Computed values

| Crystal | Symmetry | System | Functional | Remark | Result |
|---|---|---|---|---|---|
| W₂Si₃Ge | Amm2 | +2.4% uniaxial deformation along [100], cell otherwise fixed | r²SCAN | - | density of states within about 0.2 eV of the Fermi level 0.086 states/eV per atom; energy relative to the unstrained cell 10.90 meV/atom; uniaxial stress, positive in tension 10.35 GPa |
| Mo₃Se₄ | R3̄m | - | r²SCAN+rVV10 | not the ground state | density of states within about 0.2 eV of the Fermi level 0.317 states/eV per atom; spin polarisation near the Fermi level -89.15 %; shear modulus (Hill average) 25.89 GPa; Young's modulus (Hill average) 67.06 GPa; elastic constant C11 112.1 GPa; elastic constant C12 38.51 GPa |
| Al₂CoNi₂MnTi₂ | P4̄m2 | same cell size and shape as Ti₂MnRh₂CoAl₂ | PBEsol | - | density of states within about 0.2 eV of the Fermi level 0.679 states/eV per atom |
| HgPbSe₂ | P4/mmm | same cell size and shape as PbHgTe₂ | BEEF-vdW | - | density of states within about 0.2 eV of the Fermi level 0.604 states/eV per atom |
| Ni₃Pd₃Fe₂ | Pm | (001) biaxial strain, ε_∥ = +1.5%, ε_⊥ = 0 | LAK | - | density of states within about 0.2 eV of the Fermi level 0.666 states/eV per atom; spin polarisation near the Fermi level -61.72 %; largest spin moment on one atom 3.122 μB |
| Ag₂Ir₄MoTi | P4̄m2 | - | r²SCAN+rVV10 | - | density of states within about 0.2 eV of the Fermi level 0.608 states/eV per atom |
| In₂Au | Fm3̄m | uniaxial strain ε = +1.5% along [111] | WC | - | density of states within about 0.2 eV of the Fermi level 0.347 states/eV per atom; mean Fermi velocity 11.48 10⁵ m/s |
| AuSnBi | I4mm | - | HSE06 | - | density of states within about 0.2 eV of the Fermi level 0.381 states/eV per atom |
| RuZrSi | P6̄2m | uniaxial strain ε = +3% along [112̄0] | LDA | - | density of states within about 0.2 eV of the Fermi level 0.508 states/eV per atom |
| Ga₅MgPt₄ | Cm | uniaxial strain ε = +2% along [001] | HSE06 | - | density of states within about 0.2 eV of the Fermi level 0.219 states/eV per atom; energy relative to the unstrained cell 2.852 meV/atom; uniaxial stress, positive in tension 2.610 GPa |
| CrMo₂W₂N₅ | P3m1 | +1.5% uniaxial deformation along [0001], cell otherwise fixed | LDA | - | density of states within about 0.2 eV of the Fermi level 0.665 states/eV per atom |
| copper gallium telluride | Pm | (001) biaxial strain, ε = +1.6% | PBEsol+D3(BJ) | - | density of states within about 0.2 eV of the Fermi level 0.042 states/eV per atom |